Calculated properties

intermetallic Y2ZrRh3 [P-3m1] / r²SCAN / formation enthalpy: -0.84 eV/atom
Ba4TiIr3O12 [R-3m] / r²SCAN / formation enthalpy: -2.24 eV/atom
intermetallic Ti6TaSn [Amm2] / r²SCAN / formation enthalpy: -0.07 eV/atom
Ba3Sb2F [Cmcm] / r2SCAN+rVV10 / formation enthalpy: -1.98 eV/atom
SO2 [Aea2] / r2SCAN+rVV10 / formation enthalpy: -1.07 eV/atom
Nb2O5 (niobium pentoxide) [P1] / r²SCAN / formation enthalpy: -2.88 eV/atom [expt.: Nb2O5 (phase not stated): formation enthalpy = -455.2 kcal/mol (298 K, combustion calorimetry)]
ZrIn2Al [P4/mmm] / r²SCAN / formation enthalpy: -0.29 eV/atom
lanthanum palladium antimonide (La2Pd8Sb) [Amm2] / r²SCAN / formation enthalpy: -0.72 eV/atom
K3Cu2NiBr9 [P-3m1] / r2SCAN+U+rVV10 / formation enthalpy: -1.04 eV/atom
barium cobalt tantalum oxide (Ba4CoTa10O30) [Imm2] / r2SCAN+U / formation enthalpy: -3.26 eV/atom
intermetallic Zr5Cu3 [P4/mmm] / r²SCAN / formation enthalpy: -0.12 eV/atom
calcium palladium germanide (Ca5Pd2Ge) [I4/mcm] / r²SCAN / formation enthalpy: -0.63 eV/atom
Cu8Au4Ga [Pmm2] / r²SCAN / formation enthalpy: 0.02 eV/atom
intermetallic RhAu2In2Bi2 [C2/m] / r²SCAN / formation enthalpy: -0.21 eV/atom
Sr5Pt2 [C2/c] / r²SCAN / formation enthalpy: -0.63 eV/atom
intermetallic Ti2Ru3Al [P4/mmm] / r²SCAN / formation enthalpy: -0.84 eV/atom